Computed values

hybrid DFT (HSE06) run on O vacancy–F complex near the amorphous Al2O3/bixbyite In2O3(001) interface, 0.0 Å into the bixbyite In2O3 from interface 1 (remark: one site in one model; not checked against measurements) finished: binding energy (positive if bound) relative to interstitial F 7.2 Å into the bixbyite In2O3 (Fermi level at the VBM of bixbyite In2O3) = 1.46 eV, binding energy (positive if bound) relative to interstitial F 7.2 Å into the bixbyite In2O3 (Fermi level at mid-gap of bixbyite In2O3) = 4.06 eV, binding energy (positive if bound) relative to interstitial F 7.2 Å into the bixbyite In2O3 (Fermi level at the CBM of bixbyite In2O3) = 3.72 eV